Calculated properties

Compound & Space group & Theory & Remark & Heat of formation [eV/atom] & expt. \\
\hline
BaSrAsCl & P4/mmm & r2SCAN & - & -1.9 & - \\
CdSe$_{2}$O$_{5}$ & No. 15 & LDA & doubtful: it includes the strain energy of another functional's geometry & -1.1 & CdSe2O5 (phase not stated): formation enthalpy = -828 kJ/mol (298.15 K) \\